Simulation summary

[DFT (PBEsol)] Sc5SbSe5 (space group C2/m), (100) surface, 5.8 Å film: workfunction = 3.8 eV
[optPBE-vdW] (010)-oriented monoclinic Ti4Mo3 surface (space group Cm, No. 8), 4.7 Å thick: workfunction = 3.7 eV
[DFT (r2SCAN)] Ba3LaO4 (space group C2/m), (010) surface, 3.8 Å film: workfunction = 2.2 eV
[DFT (PBEsol)] (101)-oriented tetragonal Zr4NbGa3 surface (space group I4/mcm, No. 140), 7.0 Å thick: workfunction = 3.8 eV
[rev-vdW-DF2] (11-20)-oriented rhombohedral BaCu2In surface (space group R-3m, No. 166), 9.0 Å thick: workfunction = 3.3 eV
[DFT (r2SCAN)] (001)-oriented orthorhombic Ti2NbPt3 surface (space group Imma, No. 74), 11.8 Å thick: workfunction = 4.3 eV
[optB88-vdW] (11-20)-oriented hexagonal LuCuSi surface (space group P63/mmc, No. 194), 8.1 Å thick: workfunction = 4.1 eV
[HSE12s] Ag3Cu, (110) film, about 8 Å thick ({100} on the underlying cubic axes), with Au for the outermost Ag: workfunction = 4.6 eV
[r2SCAN+SOC] (001)-oriented monoclinic NbCuTe2 surface (space group P21/m, No. 11), 20.6 Å thick: workfunction = 4.2 eV
[r2SCAN+SOC] BaSrIrGa (space group R3m), (11-20) surface, 8.7 Å film: workfunction = 2.7 eV
[DFT (PBEsol)] (11-20)-oriented hexagonal CaScB4 surface (space group P6/mmm, No. 191), 6.3 Å thick: workfunction = 3.0 eV
[optB88-vdW] (110)-oriented cubic HfAuCuIn surface (space group F-43m, No. 216), 4.6 Å thick: workfunction = 4.5 eV
[MS1] Ti5Pd (space group P4/mmm), (110) surface, 4.1 Å film: workfunction = 3.9 eV
[hybrid DFT (HSE06)] (001)-oriented monoclinic La2PdAl2 surface (space group C2/m, No. 12), 9.2 Å thick (remark: doubtful: the cells may differ in a second way, such as a distortion that only some of them made, so their differences needn't come from the stated change): workfunction = 2.9 eV
[hybrid DFT (HSE06)] (001)-oriented tetragonal Ti3Nb2C2N3 surface (space group I4/mmm, No. 139), 10.8 Å thick (remark: doubtful): workfunction = 3.9 eV
[DFT (PBEsol)] (101)-oriented tetragonal La5In3 surface (space group I4/mcm, No. 140), 13.8 Å thick: workfunction = 3.2 eV
[DFT (r2SCAN)] (11-20)-oriented trigonal TaNbCN surface (space group P3m1, No. 156), 4.5 Å thick: workfunction = 4.1 eV
[DFT (LDA)] TaPt2Si3, (010) slab, about 9 Å thick, orientation given in the ordered crystal's axes, with vanadium in place of the outermost tantalum: workfunction = 4.2 eV
[DFT (PBEsol)] (110)-oriented tetragonal ordered Hf0.5Ti1.5CN surface (space group P4mm, No. 99), 8.7 Å thick: workfunction = 3.4 eV
[TM] (101)-oriented tetragonal Mg4Pd5Bi surface (space group P4/mmm, No. 123), 9.5 Å thick: workfunction = 3.8 eV
[optB86b-vdW] Ti6Ga2O (space group Fm-3m), (111) surface, 18.5 Å film: workfunction = 4.4 eV
[DFT (r2SCAN)] (110)-oriented tetragonal Ta2WMn surface (space group P4/mmm, No. 123), 4.4 Å thick (remark: doubtful): workfunction = 4.7 eV
[N12] (100)-oriented tetragonal V2WSi2 surface (space group P4/mbm, No. 127), 16.1 Å thick: workfunction = 4.4 eV
[MS0] (100)-oriented tetragonal CaRh2GaSi surface (space group I4mm, No. 107), 8.2 Å thick: workfunction = 4.1 eV